Simulation summary

Task: estimate the PBEsol result for YAlSi (No. 129).
Answer: resistivity times mean free path, ρλ (along c) 14.28 10⁻¹⁶ Ω m²